DFT results

[rev-vdW-DF2 with spin-orbit coupling] a bilayer of α-In2Se3-type Ga2Se3 (fourfold side up) on α-In2Se3-type Ga2Se3 (fourfold side down) in AbBcA BcAaB stacking, sites lettered from the bottom, anions in capitals (remark: not checked against measurements): calculated band gap = 0.69 eV
[HSE06 on r²SCAN+rVV10 geometries] rutile SnO2 (space group P42/mnm): calculated band gap = 2.91 eV [experimental value: band gap = 3.59 eV (rutile, direct forbidden)]
[HSE06] Hf0.5Zr0.5O2:Sc (Pca2₁, 12.5% cation-site substitution, 3.12% of O sites vacant for charge balance), stress-free, Hf14Zr14Sc4O62 SQS supercell, one configuration (remark: not checked against measurements): calculated band gap (counting any defect levels) = 5.29 eV
[HSE06 on r²SCAN+rVV10 geometries] wurtzite GaN with Sc on 16.7% of the cation sites, with the dopants filling adjacent basal planes in turn, stress-free, Ga40Sc8N48 cell (remark: this method missed its lab check): calculated band gap (counting any defect levels) = 3.40 eV
[r2SCAN] polar orthorhombic (Pca21) HfO2 with Be on 3.12% of the cation sites and compensating vacancies on 1.56% of the O sites, (111) film at 0% biaxial strain, one quasi-random Hf31BeO63 cell (remark: not checked against measurements): calculated band gap (counting any defect levels) = 4.31 eV
[r²SCAN+rVV10] aluminum-substituted tetragonal HfO2 (P42/nmc) with a cation doping level of 12.5%, a compensating vacancy concentration of 3.12% of O sites and sequential dopant filling of adjacent cation layers parallel to (010) of the ferroelectric phase, Hf28Al4O62 periodic cell, no epitaxial constraint, relaxed lattice (remark: not checked against measurements; the tetragonal cell is distorted, and is tetragonal only on average): calculated band gap (counting any defect levels) = 4.68 eV
[HSE06 on r²SCAN+rVV10 geometries] α-PbO2-like TiO2 with Te occupying 4 of the Ti sites in 8 formula units, single quasirandom supercell with P1 symmetry at zero stress (remark: not checked against measurements; functionals give different forms of the α-PbO2-type cell; the α-PbO2-type cell's phonons weren't tested): calculated band gap = 3.70 eV
[HSE06 on r²SCAN+rVV10 geometries] perovskite SrTiO3:La,Al (1 La_Sr + 1 Al_Ti per 4 f.u.), lowest-energy configuration found, (111) film coherently strained to SrRuO3, space group P1 (remark: not checked against measurements; for one orientation of the dopants): calculated band gap = 3.47 eV
[HSE06] P42/nmc tetragonal Hf0.5Zr0.5O2, Ni on 9.38% of cation sites, compensating O vacancies on 4.69% of O sites, stress-free, Zr15Hf14Ni3O61 SQS supercell, one configuration (remark: not checked against measurements; the tetragonal cell is distorted, and is tetragonal only on average): calculated band gap (counting any defect levels) = 4.74 eV
[r2SCAN] AlN in the flat-layer P6_3/mmc-type hexagonal structure (planarity imposed), with Ca on 4.17% and Hf on 4.17% of cation sites, stress-free, Al44Ca2Hf2N48 SQS supercell, one configuration (remark: the same calculation in HSE06 missed its lab check): calculated band gap (counting any defect levels) = 3.26 eV
[r2SCAN] ZrO2:In (Pca2₁, 12.5% cation-site substitution, 3.12% of O sites vacant for charge balance), stress-free, Zr28In4O62 SQS supercell, one configuration (remark: not checked against measurements): calculated band gap (counting any defect levels) = 3.90 eV
[PBEsol] monoclinic (P21/c) Hf0.5Zr0.5O2 with Sc on 6.25% of the cation sites and W on 3.12% of the cation sites, stress-free, one quasi-random Zr15Hf14Sc2WO64 cell (remark: not checked against measurements): calculated band gap (counting any defect levels) = 2.44 eV